DFT results

formula, space group, case, method, remark, result
ZrGeO4, C2/c, "Ta substituting for Zr, 1 in 4", r²SCAN, -, net spin magnetization integrated over the cell 0.999 Bohr magnetons; maximum site-projected spin moment 0.734 Bohr magnetons
Al2CuCr, "P4/mmm, No. 123", "Ni on the Cr site (Ni_Cr), 1-in-8 replacement", PBEsol, -, a 3.996 Å; c-axis length 3.203 Å; mean dopant-site bond length (CN = 12) 2.639 Å; volume change per atom -0.189 %
BN, F-43m, "Sn substituting for B, 1 in 27", optPBE-vdW, -, substitution energy 13.28 eV
Cr3NaO8, "C2/m, No. 12", "N on the O site (N_O) (site 3 of 3), 1-in-24 replacement", PBEsol, doubtful, calculated largest energy gap near the Fermi level 0.225 eV
ScRhCuAl, F-43m, "(110) surface, 8.7 Å film", LDA, -, work function 4.16 eV
Rh6MnNb, "P4/mmm, No. 123", "neutral Rh vacancy (V_Rh) (site 2 of 2), 32 atoms per supercell, pure elements as reference", SevenNet-0 (machine-learned potential), -, E_f 1.55 eV
Y2H2ClI3, "P3m1, No. 156", "neutral native H interstitial (H_i), simulation box of 32 atoms", r2SCAN+D3(BJ), -, calculated largest energy gap near the Fermi level 2.247 eV; calculated energy gap between occupied and unoccupied states 0.752 eV
Ni4PtMn3, "Cmmm, No. 65", "Fe on the Pt site (Fe_Pt), 1-in-4 replacement", r²SCAN, -, density of electronic states g(E) within roughly 0.4 eV on either side of the Fermi level 0.563 states/eV per atom; near-EF spin polarization -38.08 %; net spin magnetization integrated over the cell 60.46 Bohr magnetons; maximum site-projected spin moment 3.801 Bohr magnetons
HgCd2Mg3S6, "Cm, No. 8", "neutral S vacancy (V_S) (site 3 of 6), simulation box of 36 atoms", DD-RSH-CAM, -, calculated largest energy gap near the Fermi level 2.802 eV; calculated energy gap between occupied and unoccupied states 2.802 eV
Ge2O3, -, atomically thin sheet, HSE06, -, electron affinity (EA) 1.66 eV
CrVO4-type PVO4, Cmcm, "neutral P vacancy, 36-atom cell", HSE06, not the ground state; doubtful, calculated largest energy gap near the Fermi level 1.482 eV
CoRhP, "P4/nmm, No. 129", -, PBEsol, -, lowest optical phonon frequency at Γ (imaginary shown as negative) 113.0 1/cm